cesium hydride (100) [Fm3̄m] grown on 6H silicon carbide (101̄0) by r2SCAN+rVV10 with HSE06 band edges -> valence band offset E_v(film) − E_v(substrate) 0.434 eV, conduction band offset E_c(film) − E_c(substrate) 0.741 eV
I-42m Cu2CdGeTe4(001) on Fm-3m NiO(100) by r2SCAN+rVV10 with HSE06 band edges -> valence band offset E_v(film) − E_v(substrate) 1.75 eV, conduction band offset E_c(film) − E_c(substrate) -2.36 eV
TcP₃(100) [Pnma] grown on 6H silicon carbide (101̄0) by r2SCAN+rVV10 with HSE06 band edges -> valence band offset E_v(film) − E_v(substrate) 0.956 eV, conduction band offset E_c(film) − E_c(substrate) -1.01 eV
ScAlN₂(010) [Pmc2₁] [wurtzite (10-10)] grown on gallium selenide (0001) [P6̄m2] by r2SCAN+rVV10 with HSE06 band edges -> valence band offset E_v(film) − E_v(substrate) 0.541 eV, conduction band offset E_c(film) − E_c(substrate) 2.97 eV
Gd₃GaO₆(110) [Cmc2₁] grown on RbTmS₂(0001) [R3̄m] by r2SCAN+rVV10 with HSE06 band edges (remark: 4f levels left out) -> valence band offset E_v(film) − E_v(substrate) -3.12 eV, conduction band offset E_c(film) − E_c(substrate) -0.977 eV
sodium bromide (100) [Fm3̄m] grown on yttrium oxide (110) [Ia3̄] by r2SCAN+rVV10 with HSE06 band edges -> valence band offset E_v(film) − E_v(substrate) -0.252 eV, conduction band offset E_c(film) − E_c(substrate) -0.592 eV
strontium oxide (100) [Fm3̄m] grown on Sr₃Sn₂O₇(100) [Cmcm] by r2SCAN+rVV10 with HSE06 band edges -> valence band offset E_v(film) − E_v(substrate) 0.347 eV, conduction band offset E_c(film) − E_c(substrate) 0.992 eV
zirconia(110) [Pca2₁] grown on cesium hexachloroplatinate (110) [Fm3̄m], coincidence cell 2 by r2SCAN+rVV10 with HSE06 band edges -> valence band offset E_v(film) − E_v(substrate) 0.780 eV, conduction band offset E_c(film) − E_c(substrate) 3.13 eV
tungsten trioxide (001) [P4/nmm] grown on silicon(100) [Fd3̄m] by r2SCAN+rVV10 with HSE06 band edges -> valence band offset E_v(film) − E_v(substrate) -1.74 eV, conduction band offset E_c(film) − E_c(substrate) -1.19 eV
bismuth dioxide (100) [C2/c] grown on AlInN₂(100) [Pmc2₁] [wurtzite (11-20)] by r2SCAN+rVV10 with HSE06 band edges -> valence band offset E_v(film) − E_v(substrate) -1.18 eV, conduction band offset E_c(film) − E_c(substrate) -1.39 eV
tungsten diselenide (0001) [P6₃/mmc] grown on thorium oxytelluride (001) [P4/nmm] by r2SCAN+rVV10 with HSE06 band edges -> valence band offset E_v(film) − E_v(substrate) 0.365 eV, conduction band offset E_c(film) − E_c(substrate) 1.24 eV
argon(111) [Fm3̄m] grown on bismuth telluride (0001) [R3̄m] by r2SCAN+rVV10 with HSE06 band edges -> valence band offset E_v(film) − E_v(substrate) -5.61 eV, conduction band offset E_c(film) − E_c(substrate) 4.54 eV
gallium nitride (101̄0) [P6₃mc] grown on RbTbSe₂(101̄1) [R3̄m] by r2SCAN+rVV10 with HSE06 band edges (remark: 4f levels left out) -> valence band offset E_v(film) − E_v(substrate) -0.972 eV, conduction band offset E_c(film) − E_c(substrate) -0.311 eV
Pnna GeAsSe(001) on Pbcn BiVO4(010) by r2SCAN+rVV10 with HSE06 band edges -> valence band offset E_v(film) − E_v(substrate) 1.69 eV, conduction band offset E_c(film) − E_c(substrate) 0.418 eV
AlInAs₂(100) [P4̄m2] [zincblende (110)] grown on Na₂HgO₂(110) [I4/mmm] by r2SCAN+rVV10 with HSE06 band edges -> valence band offset E_v(film) − E_v(substrate) 2.95 eV, conduction band offset E_c(film) − E_c(substrate) 1.56 eV
indium monoselenide (0001) [P6̄m2] grown on lanthanum oxytelluride (101) [I4/mmm] by r2SCAN+rVV10 with HSE06 band edges -> valence band offset E_v(film) − E_v(substrate) -1.42 eV, conduction band offset E_c(film) − E_c(substrate) -2.94 eV
Pnma BiCuS2(001) on Fm-3m LaP(100) by r2SCAN+rVV10 with HSE06 band edges -> valence band offset E_v(film) − E_v(substrate) -1.09 eV, conduction band offset E_c(film) − E_c(substrate) 0.0350 eV
phosphorus pentoxide (100) [Pnma] grown on xenon(110) [Fm3̄m] by r2SCAN+rVV10 with HSE06 band edges -> valence band offset E_v(film) − E_v(substrate) -2.83 eV, conduction band offset E_c(film) − E_c(substrate) -2.19 eV
Ca₃BiN(100) [Pm3̄m] grown on Ca₃SnO(100) [Pm3̄m], coincidence cell 2 by r2SCAN+rVV10 with HSE06 band edges -> valence band offset E_v(film) − E_v(substrate) -0.667 eV, conduction band offset E_c(film) − E_c(substrate) -0.199 eV
zinc telluride (110) [F4̄3m] grown on barium stannate (100) [Pm3̄m] by r2SCAN+rVV10 with HSE06 band edges -> valence band offset E_v(film) − E_v(substrate) 2.53 eV, conduction band offset E_c(film) − E_c(substrate) 1.98 eV
copper indium sulfide (101) [I4̄2d] grown on boron nitride (0001) [P6₃/mmc] by r2SCAN+rVV10 with HSE06 band edges -> valence band offset E_v(film) − E_v(substrate) 0.902 eV, conduction band offset E_c(film) − E_c(substrate) -3.43 eV
potassium cuprate(III) (010) [Cmcm] grown on copper indium diselenide (110) [I4̄2d] by r2SCAN+rVV10 with HSE06 band edges -> valence band offset E_v(film) − E_v(substrate) 0.00339 eV, conduction band offset E_c(film) − E_c(substrate) 2.20 eV
I41/a CaMoO4(001) on Pa-3 FeS2(100) by r2SCAN+rVV10 with HSE06 band edges -> valence band offset E_v(film) − E_v(substrate) -2.38 eV, conduction band offset E_c(film) − E_c(substrate) 0.200 eV
P-3m1 BaMg2As2(0001) on P63/mmc MoSe2(0001) by r2SCAN+rVV10 with HSE06 band edges -> valence band offset E_v(film) − E_v(substrate) 0.963 eV, conduction band offset E_c(film) − E_c(substrate) 1.14 eV
Fm-3m HfO2(111) on P-3m1 HfS2(0001) by r2SCAN+rVV10 with HSE06 band edges -> valence band offset E_v(film) − E_v(substrate) -0.230 eV, conduction band offset E_c(film) − E_c(substrate) 3.36 eV
tellurium dioxide (101) [P4₁2₁2] grown on hafnium diselenide (0001) [P3̄m1], coincidence cell 2 by r2SCAN+rVV10 with HSE06 band edges -> valence band offset E_v(film) − E_v(substrate) -1.01 eV, conduction band offset E_c(film) − E_c(substrate) 2.11 eV
tin selenide (010) [Cmcm] grown on tin dioxide (100) [P4₂/mnm] by r2SCAN+rVV10 with HSE06 band edges -> valence band offset E_v(film) − E_v(substrate) 3.50 eV, conduction band offset E_c(film) − E_c(substrate) 1.14 eV
zinc telluride (110) [F4̄3m] grown on copper indium oxide (011̄2) [R3̄m] by r2SCAN+rVV10 with HSE06 band edges -> valence band offset E_v(film) − E_v(substrate) 0.821 eV, conduction band offset E_c(film) − E_c(substrate) 1.17 eV
La₂TiO₅(100) [Pnma] grown on ScPtSb(110) [F4̄3m], coincidence cell 2 by r2SCAN+rVV10 with HSE06 band edges -> valence band offset E_v(film) − E_v(substrate) -4.00 eV, conduction band offset E_c(film) − E_c(substrate) 0.319 eV
hafnium disulfide (0001) [P3̄m1] grown on gadolinium vanadate (100) [I4₁/amd] by r2SCAN+rVV10 with HSE06 band edges (remark: 4f levels left out) -> valence band offset E_v(film) − E_v(substrate) 1.53 eV, conduction band offset E_c(film) − E_c(substrate) -1.09 eV
zinc diselenide (100) [Pa3̄] grown on germanium(100) [Fd3̄m] by r2SCAN+rVV10 with HSE06 band edges -> valence band offset E_v(film) − E_v(substrate) -0.407 eV, conduction band offset E_c(film) − E_c(substrate) 0.575 eV
scandium nitride (100) [Fm3̄m] grown on aluminum arsenide (110) [F4̄3m] by r2SCAN+rVV10 with HSE06 band edges -> valence band offset E_v(film) − E_v(substrate) -0.328 eV, conduction band offset E_c(film) − E_c(substrate) -1.38 eV